Task: estimate the r2SCAN+rVV10 result for the (210) surface of TmPdP [Pnma] (remark: 4f levels left out).
Answer: ionization potential (IP) 3.79 eV